Calculated properties

According to DFT (PBEsol), Cd3Hg3SSe5 (P3m1) has a volume of 28 Å³/atom.

According to HSE06 hybrid DFT, AgSnBi2Te4 (P2/m) (remark: doubtful: it includes the strain energy of another functional's geometry) has a formation energy of -0.2 eV/atom.